DFT results

| Formula | System | Method | Remark | lg(k_rev/s⁻¹) at 300 °C, site-normalised, unit coverages |
|---|---|---|---|---|
| MoHO₂I(ads) → MoO₂I(ads) + H(ads) on the Mo(110) surface | - | harmonic transition-state theory on RPBE//rev-vdW-DF2 | a bond is so stretched that an adsorbate may be little more than its pieces | 8.0 |
| the reaction Ru(acac)(CO)* → Ru(acac)* + CO* on Ru(10-11) | acac: acetylacetonate | harmonic transition-state theory on optB88-vdW//rev-vdW-DF2 | the same calculation in rev-vdW-DF2 missed its lab check on barriers; close to its periodic image, so may depend on the cell's size | 8.4 |